Compound	Symmetry	Functional	Lowest optical-branch frequency at the BZ center (negative for an imaginary mode) [1/cm]
hexagonal Na$_2$SrSnO$_4$	P-6m2	MACE-MPA-0 (machine-learned potential)	72.99